Calculated properties

[DFT-r2SCAN] Pt3AuZn4 [P4/mmm], +1% uniaxial deformation along [100]: density of states within about 0.2 eV of the Fermi level = 0.227 states/eV per atom, energy relative to the unstrained cell = 0.592 meV/atom, uniaxial stress, positive in tension = 1.423 GPa
[DFT (LDA)] LuSi2 [I4_1/amd]: density of states within about 0.2 eV of the Fermi level = 0.354 states/eV per atom
[GAM] Hf2Ti2NbN5 [R-3m], +2.4% isotropic strain within the (0001) plane: density of states within about 0.2 eV of the Fermi level = 0.395 states/eV per atom
[DFT-r2SCAN] CoNiRu6 [Cmmm]: density of states within about 0.2 eV of the Fermi level = 1.043 states/eV per atom, spin polarisation near the Fermi level = -26.12 %, largest spin moment on one atom = 2.133 μB
[DFT-r2SCAN] RbIn2TiCl6 [R3], +1.5% biaxial strain in the (0001) plane, other dimensions held: density of states within about 0.2 eV of the Fermi level = 0.509 states/eV per atom, spin polarisation near the Fermi level = 100 %, largest spin moment on one atom = 0.816 μB
[DFT-HSE06] Au5Cu4Bi [P3m1]: density of states within about 0.2 eV of the Fermi level = 0.281 states/eV per atom
[DFT-PBEsol] BaGe5 [P6/mmm] (remark: doubtful): density of states within about 0.2 eV of the Fermi level = 0.316 states/eV per atom
[TASK] NaNi2In2 [C2/m]: density of states within about 0.2 eV of the Fermi level = 0.507 states/eV per atom